Relaxed structures from a DFT study of Ge on As's site at the Ga core of the Lomer edge dislocation in GaAs (F-43m)

They can include metastable forms and reference structures, such as a clean host or a free molecule. Learned potentials proposed many of the starting structures, and made any amorphous part.

The defect in the dipole's cell (As279Ga280Ge, charge -1), relaxed in r2SCAN:
560
Lattice="19.9079 -20.1493 -2.0116 19.9108 20.1493 1.9971 0 0 16.0337" pbc="T T T"
Ga 19.951 -18.004 -0.009
As 22.042 -16.569 -0.008
As 18.073 -16.513 -0.007
Ga 20.44 -12.251 -0.008
Ga 24.429 -12.287 -0.011
Ga 16.546 -12.142 -0.006
Ga 12.631 -11.977 -0.005
As 26.512 -10.888 -0.011
As 18.532 -10.754 -0.007
As 22.452 -10.811 -0.009
As 10.616 -10.672 -0.004
As 14.639 -10.679 -0.006
Ga 8.632 -6.666 -0.003
Ga 12.598 -6.674 -0.006
Ga 16.495 -6.563 -0.006
Ga 20.364 -6.473 -0.008
Ga 24.376 -6.47 -0.01
Ga 28.469 -6.381 -0.011
Ga 32.585 -6.379 -0.012
As 10.619 -5.361 -0.004
As 6.728 -5.216 -0.003
As 14.504 -5.223 -0.006
As 18.353 -5.035 -0.008
As 22.317 -5.027 -0.009
As 26.356 -4.976 -0.01
As 34.696 -4.975 -0.012
As 30.526 -4.856 -0.011
Ga 11.832 -1.265 -0.003
Ga 9.409 -1.219 -0.003
Ga 5.63 -0.771 -0.002
Ga 15.661 -0.814 -0.007
Ga 1.548 -0.734 0
Ga 19.686 -0.741 -0.008
Ga 23.725 -0.698 -0.009
Ga 37.325 -0.696 -0.014
Ga 27.817 -0.621 -0.01
Ga 33.234 -0.621 -0.012
As 19.556 -19.406 1.996
Ga 18.292 -15.097 1.996
Ga 22.257 -15.143 1.994
As 20.328 -13.673 1.997
As 24.34 -13.73 2
As 16.477 -13.52 1.998
Ga 18.53 -9.36 1.997
Ga 22.452 -9.366 1.995
Ga 26.5 -9.399 1.993
Ga 10.615 -9.328 2
Ga 14.627 -9.333 1.998
As 8.607 -8.013 2
As 12.626 -8.017 1.999
As 16.578 -7.933 1.998
As 20.469 -7.898 1.996
As 24.464 -7.93 1.994
As 28.512 -7.877 1.993
Ga 10.62 -4.037 2.008
Ga 14.389 -3.867 2.004
Ga 6.841 -3.848 2.002
Ga 18.155 -3.62 1.996
Ga 22.127 -3.595 1.995
Ga 26.22 -3.52 1.994
Ga 34.835 -3.519 1.992
Ga 30.528 -3.361 1.993
As 8.803 -2.525 1.992
As 12.447 -2.521 2.01
As 5.114 -2.203 1.984
As 16.107 -2.211 1.996
As 20.047 -2.147 1.996
As 24.057 -2.118 1.995
As 36.994 -2.118 1.99
As 28.222 -2.024 1.994
As 32.829 -2.024 1.992
Ga 8.161 1.872 1.963
Ga 13.031 1.921 1.995
Ga 4.056 2.094 1.993
Ga 17.175 2.099 1.995
Ga 21.19 2.146 1.996
Ga 25.128 2.205 1.996
Ga 35.924 2.206 1.99
Ga 28.792 2.681 1.994
Ga 32.26 2.681 1.992
As 10.626 3.11 2.009
As 6.236 3.468 2.015
As 14.992 3.464 1.998
As 19.097 3.582 1.997
As 23.068 3.636 1.996
As 26.77 3.932 1.994
As 34.282 3.932 1.992
As 30.526 4.277 1.993
Ga 8.601 7.706 1.997
Ga 12.639 7.718 1.999
Ga 16.713 7.865 1.998
Ga 20.705 7.9 1.997
Ga 24.598 8.009 1.995
Ga 28.511 8.173 1.994
As 10.617 9.239 2
As 14.634 9.268 2
As 18.691 9.337 1.998
As 22.611 9.396 1.996
As 26.504 9.472 1.995
Ga 24.648 13.593 1.995
Ga 16.771 13.683 1.999
Ga 20.782 13.679 1.997
As 18.828 15.125 1.998
As 22.789 15.117 1.997
Ga 19.952 -18.005 4
As 22.044 -16.567 3.999
As 18.075 -16.514 4
Ga 24.426 -12.281 4.001
Ga 20.439 -12.25 4.001
Ga 16.545 -12.142 4.002
Ga 12.63 -11.977 4.003
As 26.511 -10.886 3.999
As 18.531 -10.754 4.002
As 22.449 -10.807 4.001
As 10.615 -10.673 4.004
As 14.639 -10.679 4.003
Ga 8.631 -6.672 4.006
Ga 12.602 -6.68 4.006
Ga 16.499 -6.566 4.005
Ga 20.364 -6.473 3.999
Ga 24.377 -6.47 3.998
Ga 28.469 -6.38 3.997
Ga 32.585 -6.379 3.997
As 10.621 -5.371 4.01
As 6.726 -5.221 4.003
As 14.507 -5.229 4.007
As 18.353 -5.034 4
As 22.317 -5.027 4
As 26.356 -4.976 3.998
As 34.696 -4.975 3.996
As 30.526 -4.855 3.997
Ga 9.382 -1.239 3.993
Ga 11.82 -1.234 4.002
Ga 5.557 -0.83 3.998
Ga 15.667 -0.818 4
Ga 1.548 -0.742 4.005
Ga 19.686 -0.741 4
Ga 23.725 -0.699 3.999
Ga 37.328 -0.698 3.994
Ga 27.818 -0.622 3.998
Ga 33.235 -0.621 3.996
As 7.74 0.535 4.009
As 13.475 0.532 3.997
As 3.679 0.692 4.004
As 17.55 0.694 4
As 21.584 0.744 4
As 25.621 0.816 4
As 35.43 0.817 3.994
As 29.282 1.342 3.998
As 31.771 1.343 3.996
Ga 10.63 4.631 3.997
Ga 6.392 4.911 4.003
Ga 14.832 4.908 4.001
Ga 18.885 5.007 4.001
Ga 22.851 5.053 4
Ga 26.68 5.306 3.998
Ga 34.373 5.306 3.996
Ga 30.526 5.578 3.997
As 8.582 6.208 4.005
As 12.658 6.22 4.008
As 16.797 6.411 4.002
As 20.814 6.476 4.001
As 24.666 6.63 3.999
As 28.517 6.837 3.998
As 32.536 6.837 3.996
Ga 10.619 10.743 4.004
Ga 14.647 10.757 4.004
Ga 18.692 10.784 4.002
Ga 22.614 10.792 4
Ga 26.516 10.82 3.999
As 16.682 12.222 4.003
As 24.565 12.219 3.999
As 12.632 12.273 4.004
As 20.673 12.251 4.001
Ga 22.995 16.531 4.005
Ga 19.02 16.558 4.002
As 21.097 18.001 3.999
As 19.556 -19.406 6.006
Ga 18.293 -15.098 6.005
Ga 22.259 -15.144 6.004
As 20.329 -13.674 6.004
As 24.345 -13.736 6.003
As 16.478 -13.521 6.006
Ga 18.53 -9.361 6.007
Ga 22.45 -9.362 6.003
Ga 26.5 -9.397 6.002
Ga 10.615 -9.331 6.009
Ga 14.628 -9.336 6.008
As 8.606 -8.017 6.01
As 12.627 -8.021 6.01
As 16.579 -7.935 6.009
As 20.467 -7.895 6.005
As 24.464 -7.929 6.003
As 28.512 -7.876 6.002
Ga 10.615 -4.03 6.008
Ga 6.845 -3.864 6.009
Ga 14.382 -3.861 6.006
Ga 18.154 -3.622 6.004
Ga 22.127 -3.595 6.004
Ga 26.22 -3.521 6.002
Ga 34.834 -3.52 6
Ga 30.528 -3.362 6.001
As 8.791 -2.514 6.005
As 12.436 -2.51 6.007
As 5.119 -2.216 6.009
As 16.106 -2.211 6.005
As 20.046 -2.147 6.005
As 24.057 -2.118 6.004
As 36.994 -2.118 5.999
As 28.222 -2.024 6.002
As 32.829 -2.024 6
Ga 8.171 1.894 6.009
Ga 13.041 1.909 6.004
Ga 4.055 2.093 6.008
Ga 17.175 2.098 6.004
Ga 21.189 2.146 6.004
Ga 25.128 2.205 6.004
Ga 35.925 2.206 5.998
Ga 28.793 2.68 6.002
Ga 32.26 2.681 6
As 10.615 3.106 6.006
As 6.237 3.467 6.009
As 14.99 3.466 6.006
As 19.096 3.583 6.005
As 23.067 3.636 6.005
As 26.77 3.931 6.002
As 34.283 3.932 6
As 30.526 4.277 6.001
Ga 8.601 7.711 6.007
Ga 12.639 7.72 6.009
Ga 16.712 7.865 6.007
Ga 20.704 7.9 6.005
Ga 24.598 8.009 6.003
Ga 28.511 8.172 6.002
As 10.617 9.241 6.009
As 14.635 9.269 6.009
As 18.69 9.337 6.006
As 22.611 9.396 6.004
As 26.504 9.471 6.003
Ga 24.646 13.588 6.004
Ga 16.77 13.683 6.007
Ga 20.777 13.674 6.006
As 18.826 15.124 6.005
As 22.785 15.111 6.005
Ga 19.952 -18.005 8.011
As 22.044 -16.567 8.009
As 18.074 -16.514 8.009
Ga 20.441 -12.251 8.009
Ga 24.427 -12.281 8.005
Ga 16.547 -12.145 8.01
Ga 12.631 -11.979 8.012
As 26.511 -10.886 8.006
As 18.533 -10.756 8.01
As 22.45 -10.808 8.005
As 10.615 -10.675 8.013
As 14.64 -10.683 8.011
Ga 8.633 -6.674 8.014
Ga 12.598 -6.675 8.011
Ga 16.495 -6.563 8.011
Ga 20.363 -6.473 8.009
Ga 24.376 -6.47 8.007
Ga 28.469 -6.38 8.006
Ga 32.585 -6.379 8.005
As 10.616 -5.362 8.013
As 6.727 -5.224 8.014
As 14.502 -5.223 8.011
As 18.352 -5.034 8.01
As 22.317 -5.027 8.008
As 26.356 -4.976 8.007
As 34.696 -4.975 8.005
As 30.526 -4.855 8.006
Ga 9.391 -1.243 8.012
Ga 11.827 -1.239 8.013
Ga 5.551 -0.828 8.015
Ga 15.67 -0.82 8.01
Ga 1.545 -0.744 8.017
Ga 19.687 -0.741 8.009
Ga 23.725 -0.699 8.008
Ga 37.327 -0.698 8.003
Ga 27.818 -0.622 8.007
Ga 33.235 -0.621 8.005
As 7.744 0.525 8.015
As 13.477 0.531 8.011
As 3.677 0.694 8.016
As 17.551 0.695 8.009
As 21.584 0.744 8.009
As 25.621 0.816 8.008
As 35.431 0.817 8.003
As 29.283 1.342 8.006
As 31.771 1.343 8.005
Ga 10.618 4.625 8.013
Ga 6.399 4.904 8.015
Ga 14.83 4.908 8.011
Ga 18.883 5.007 8.01
Ga 22.85 5.053 8.009
Ga 26.68 5.305 8.007
Ga 34.373 5.306 8.004
Ga 30.527 5.577 8.005
As 8.581 6.209 8.013
As 12.652 6.214 8.012
As 16.795 6.411 8.011
As 20.813 6.475 8.009
As 24.665 6.629 8.007
As 28.517 6.836 8.006
As 32.536 6.836 8.004
Ga 10.618 10.745 8.013
Ga 14.648 10.758 8.012
Ga 18.69 10.782 8.011
Ga 22.613 10.79 8.008
Ga 26.516 10.816 8.008
As 16.682 12.223 8.011
As 20.671 12.249 8.01
As 24.564 12.216 8.008
As 12.632 12.274 8.012
Ga 22.985 16.523 8.009
Ga 19.018 16.555 8.01
As 21.096 18.001 8.008
As 19.556 -19.406 10.015
Ga 18.292 -15.097 10.014
Ga 22.257 -15.144 10.015
As 20.328 -13.674 10.013
As 24.34 -13.73 10.006
As 16.477 -13.521 10.015
Ga 18.531 -9.362 10.013
Ga 22.452 -9.366 10.012
Ga 26.5 -9.399 10.012
Ga 10.615 -9.331 10.017
Ga 14.629 -9.336 10.013
As 8.606 -8.017 10.018
As 12.627 -8.021 10.012
As 16.58 -7.935 10.013
As 20.469 -7.898 10.013
As 24.464 -7.93 10.011
As 28.512 -7.878 10.01
Ga 10.615 -4.03 10.018
Ga 6.844 -3.864 10.02
Ga 14.382 -3.861 10.015
Ga 18.154 -3.621 10.014
Ga 22.127 -3.595 10.012
Ga 26.22 -3.521 10.011
Ga 34.834 -3.52 10.009
Ga 30.528 -3.362 10.01
As 8.792 -2.515 10.02
As 12.437 -2.51 10.019
As 5.119 -2.216 10.022
As 16.106 -2.211 10.015
As 20.046 -2.147 10.014
As 24.057 -2.118 10.012
As 36.994 -2.118 10.008
As 28.223 -2.024 10.011
As 32.829 -2.024 10.009
Ga 8.171 1.894 10.02
Ga 13.041 1.909 10.018
Ga 4.055 2.093 10.025
Ga 17.175 2.098 10.014
Ga 21.189 2.146 10.013
Ga 25.128 2.205 10.013
Ga 35.925 2.206 10.007
Ga 28.793 2.68 10.01
Ga 32.26 2.681 10.009
As 10.615 3.106 10.019
As 6.237 3.467 10.02
As 14.99 3.466 10.016
As 19.096 3.583 10.014
As 23.067 3.636 10.013
As 26.77 3.931 10.011
As 34.283 3.932 10.009
As 30.526 4.277 10.01
Ga 8.601 7.711 10.02
Ga 12.639 7.72 10.015
Ga 16.712 7.864 10.015
Ga 20.703 7.899 10.014
Ga 24.597 8.007 10.012
Ga 28.511 8.17 10.011
As 10.617 9.241 10.017
As 14.634 9.269 10.014
As 18.689 9.335 10.015
As 22.611 9.395 10.012
As 26.503 9.469 10.012
Ga 24.646 13.585 10.012
Ga 16.77 13.682 10.016
Ga 20.777 13.673 10.014
As 18.827 15.124 10.015
As 22.786 15.11 10.014
Ga 19.951 -18.005 12.02
As 22.042 -16.569 12.017
As 18.073 -16.514 12.018
Ga 20.44 -12.251 12.018
Ga 24.429 -12.287 12.017
Ga 16.546 -12.142 12.019
Ga 12.631 -11.977 12.02
As 26.512 -10.889 12.015
As 18.532 -10.754 12.018
As 22.452 -10.811 12.016
As 10.615 -10.673 12.021
As 14.639 -10.68 12.019
Ga 8.632 -6.672 12.022
Ga 12.602 -6.68 12.016
Ga 16.499 -6.567 12.016
Ga 20.365 -6.474 12.017
Ga 24.377 -6.47 12.015
Ga 28.469 -6.381 12.015
Ga 32.585 -6.38 12.014
As 10.621 -5.371 12.015
As 6.727 -5.221 12.026
As 14.507 -5.229 12.015
As 18.353 -5.035 12.018
As 22.317 -5.027 12.017
As 26.356 -4.976 12.015
As 34.696 -4.975 12.013
As 30.526 -4.856 12.014
Ga 9.383 -1.238 12.031
Ga 11.821 -1.235 12.023
Ga 5.557 -0.83 12.032
Ga 15.667 -0.818 12.02
Ga 1.548 -0.742 12.028
Ga 19.686 -0.741 12.018
Ga 23.725 -0.698 12.016
Ga 37.327 -0.698 12.012
Ga 27.818 -0.622 12.015
Ga 33.235 -0.621 12.013
As 7.74 0.535 12.021
As 13.475 0.532 12.024
As 3.679 0.692 12.029
As 17.55 0.694 12.018
As 21.584 0.744 12.017
As 25.621 0.816 12.017
As 35.43 0.817 12.011
As 29.282 1.342 12.015
As 31.77 1.343 12.014
Ga 10.63 4.631 12.028
Ga 6.391 4.911 12.026
Ga 14.832 4.908 12.022
Ga 18.884 5.007 12.019
Ga 22.851 5.053 12.018
Ga 26.68 5.305 12.015
Ga 34.373 5.306 12.013
Ga 30.526 5.577 12.014
As 8.582 6.208 12.022
As 12.658 6.22 12.017
As 16.796 6.411 12.019
As 20.814 6.475 12.018
As 24.665 6.63 12.016
As 28.516 6.836 12.015
As 32.536 6.837 12.013
Ga 10.618 10.743 12.022
Ga 14.646 10.756 12.02
Ga 18.69 10.782 12.019
Ga 22.613 10.79 12.017
Ga 26.516 10.817 12.016
As 16.681 12.222 12.02
As 20.671 12.249 12.018
As 24.564 12.216 12.017
As 12.632 12.273 12.021
Ga 22.985 16.523 12.018
Ga 19.018 16.555 12.019
As 21.096 18.001 12.019
As 19.55 -19.408 14.022
Ga 18.292 -15.097 14.022
Ga 22.258 -15.145 14.021
As 20.329 -13.674 14.021
As 24.347 -13.74 14.02
As 16.477 -13.52 14.023
Ga 18.53 -9.36 14.022
Ga 22.452 -9.366 14.02
Ga 26.5 -9.399 14.019
Ga 10.615 -9.328 14.025
Ga 14.627 -9.333 14.023
As 8.607 -8.013 14.028
As 12.626 -8.017 14.024
As 16.578 -7.933 14.023
As 20.469 -7.898 14.021
As 24.464 -7.93 14.02
As 28.512 -7.878 14.019
Ga 10.621 -4.037 14.017
Ga 14.389 -3.867 14.017
Ga 6.843 -3.847 14.027
Ga 18.155 -3.621 14.022
Ga 22.127 -3.595 14.02
Ga 26.22 -3.521 14.019
Ga 34.835 -3.519 14.017
Ga 30.528 -3.362 14.018
As 8.804 -2.523 14.033
As 12.447 -2.52 14.017
As 5.115 -2.203 14.047
As 16.108 -2.211 14.024
As 20.047 -2.147 14.022
As 24.057 -2.118 14.021
As 36.994 -2.118 14.016
As 28.222 -2.024 14.019
As 32.829 -2.024 14.017
Ga 13.03 1.921 14.027
Ga 4.055 2.094 14.04
Ga 17.175 2.099 14.023
Ga 21.19 2.146 14.021
Ga 25.128 2.205 14.021
Ga 35.924 2.206 14.016
Ga 28.792 2.681 14.019
Ga 32.26 2.681 14.018
As 10.626 3.111 14.016
As 6.235 3.468 14.013
As 14.991 3.463 14.025
As 19.097 3.582 14.023
As 23.068 3.636 14.022
As 26.77 3.932 14.02
As 34.282 3.932 14.017
As 30.526 4.277 14.019
Ga 8.601 7.706 14.029
Ga 12.639 7.718 14.025
Ga 16.713 7.865 14.024
Ga 20.704 7.9 14.022
Ga 24.598 8.008 14.021
Ga 28.511 8.172 14.019
As 10.617 9.239 14.026
As 14.634 9.268 14.024
As 18.691 9.337 14.024
As 22.611 9.396 14.021
As 26.504 9.471 14.021
Ga 24.647 13.588 14.02
Ga 16.77 13.682 14.024
Ga 20.777 13.674 14.022
As 18.826 15.124 14.023
As 22.786 15.111 14.023
Ga 8.161 1.873 14.066
Ge 7.788 0.514 16.031
As 13.469 0.527 16.027
As 3.677 0.675 16.033
As 17.55 0.693 16.026
As 21.584 0.744 16.025
As 25.621 0.816 16.025
As 35.427 0.817 16.02
As 29.281 1.343 16.023
As 31.769 1.343 16.022
Ga 10.633 4.619 16.03
Ga 6.397 4.889 16.031
Ga 14.833 4.909 16.028
Ga 18.885 5.007 16.027
Ga 22.851 5.053 16.026
Ga 26.68 5.306 16.024
Ga 34.373 5.306 16.021
Ga 30.526 5.578 16.023
As 8.584 6.199 16.03
As 12.658 6.217 16.029
As 16.798 6.412 16.028
As 20.815 6.476 16.027
As 24.666 6.63 16.025
As 28.517 6.837 16.024
As 32.536 6.837 16.022
Ga 10.619 10.742 16.03
Ga 14.647 10.757 16.029
Ga 18.692 10.784 16.028
Ga 22.615 10.792 16.025
Ga 26.516 10.82 16.025
As 16.682 12.222 16.029
As 24.565 12.219 16.025
As 12.632 12.273 16.029
As 20.673 12.251 16.027
Ga 22.995 16.531 16.023
Ga 19.02 16.558 16.027
As 21.097 18.001 16.028
